Calculated properties

Crystal, Symmetry, System, Functional, Remark, Result
cubic Si4 V1, Im-3m, -, PBEsol, -, bulk modulus 130 GPa
monoclinic Sc6 Se5, C2/m, -, PBEsol, -, elastic Debye temperature 337.4 K
cubic Cl6 Cs1 Ta1, F-43m, -, PBEsol, doubtful, hole mass (harmonic mean over directions) 2.243 m_e
Cu2CdO4, I41/a, -, mTASK, -, computed smallest direct gap 0.766 eV
CrSi, P213, "+3% biaxial strain in the (110) plane, other dimensions held", PBEsol, "doubtful: the average over energy may be far from the value at the Fermi level itself, and can even change the other way", density of states within about 0.2 eV of the Fermi level 1.141 states/eV per atom
trigonal Ge1 S3 Tl1, P-31m, -, PBEsol+D3(BJ), -, volume 21.9 Å³ per atom
tetragonal Pd7 W1, I4/mmm, -, EAM (force field), -, elastic constant C44 66.92 GPa; Poisson's ratio (Hill average) 0.397; longitudinal speed of sound in a polycrystal 4.220 km/s; transverse speed of sound in a polycrystal 1.745 km/s; elastic Debye temperature 237.1 K
monoclinic Cd1 Pb1 S4 Sn2, P2/m, -, r2SCAN, -, bulk modulus 62 GPa